DFT results

YSi [Cmcm], off-center Cl on Y's site
functional: RPBE
remark: not checked against measurements
E_f − E_f,min for Cl sites, Y-rich limit bounded by zero native defect formation energy: 5.25 eV
ΔE_f relative to the most stable Cl site (midpoint chemical potentials): 2.03 eV